Computed values

Task: estimate the r2SCAN meta-GGA result for a Ga atom (bonded to 5 O; 3.89 Å from the defect) at interstitial H (charge +1; as a hydroxyl; nearest metals Ga at 2.3 Å, In at 2.4 Å, Ga at 2.5 Å, In at 2.7 Å and Ga at 2.8 Å) in amorphous In-Ga oxide (In:Ga = 1:5) (remark: not checked against measurements; a learned potential made the glass; without the cell's charged background, about 0.2 eV higher per unit of positive charge; with the core hole its sign may differ).
Answer: initial-state Ga 1s core-level binding energy shift relative to the Ga average in the defect-free film 0.15 eV and initial-state chemical shift of the Ga 1s XPS binding energy from the same atom's defect-free value 0.10 eV

Q: What does r2SCAN meta-GGA give for a Ga atom (with a share of the trapped electrons; neighbours O at 1.91, 1.93 and 1.94 Å; nearest metal Zn at 2.37 Å; 4.08 Å from the defect) at an O vacancy holding one H (charge -1; as H on metal; the missing O was bonded to 2 Ga and 2 Zn; nearest metals Ga at 1.6 Å, Ga at 2.1 Å, Zn at 2.4 Å, Zn at 3.3 Å and Zn at 3.4 Å) in amorphous ternary oxide containing gallium and zinc in a mole ratio of 2 to 1 (remark: not checked against measurements; a learned potential made the glass; metals trap two of the electrons; includes a lasting rearrangement of the glass; without the cell's charged background, about 0.2 eV higher per unit of positive charge; with the core hole its sign may differ)?
A: The initial-state Ga 1s core-level binding energy shift relative to the Ga average in the defect-free film is -0.53 eV and the initial-state chemical shift of the Ga 1s XPS binding energy from the same atom's defect-free value is -0.83 eV.

Task: estimate the r2SCAN meta-GGA result for a Ga atom (with a share of the trapped electrons; neighbours O at 1.89, 1.94 and 1.95 Å; nearest metal Ga at 2.60 Å; 2.54 Å from the defect) at interstitial H (charge -1; as a hydroxyl; nearest metals Ga at 2.4 Å, Ga at 2.4 Å, Ga at 2.5 Å, In at 2.6 Å and Ga at 2.8 Å) in amorphous multicomponent oxide with In, Ga and Zn cations in a mole ratio of 1:4:1 (remark: not checked against measurements; a learned potential made the glass; metals trap two of the electrons, and in HSE06 such forms are almost never as stable as charge +1; includes a lasting rearrangement of the glass; without the cell's charged background, about 0.2 eV higher per unit of positive charge; with the core hole its sign may differ).
Answer: initial-state Ga 1s core-level binding energy shift relative to the Ga average in the defect-free film 0.28 eV and initial-state chemical shift of the Ga 1s XPS binding energy from the same atom's defect-free value 0.40 eV

Task: estimate the r2SCAN meta-GGA result for a Ga atom (bonded to 4 O; 3.26 Å from the defect) at an O vacancy holding one H (charge -1; as H on metal; the missing O was bonded to 2 Ga and 1 Zn; nearest metals Zn at 1.7 Å, Ga at 1.7 Å, Ga at 2.1 Å, Zn at 3.4 Å and Ga at 3.5 Å) in amorphous ternary oxide containing gallium and zinc in a mole ratio of 1 to 1 (remark: not checked against measurements; a learned potential made the glass; metals trap two of the electrons; without the cell's charged background, about 0.2 eV higher per unit of positive charge; with the core hole its sign may differ).
Answer: initial-state Ga 1s core-level binding energy shift relative to the Ga average in the defect-free film -0.42 eV and initial-state chemical shift of the Ga 1s XPS binding energy from the same atom's defect-free value 0.08 eV